According to PBE, Hg₂Zn₂SeSTe₂ (Pm) has a mixing energy relative to HgZnSTe and HgZnSeTe in the R3m structure of 0.462 meV atom⁻¹.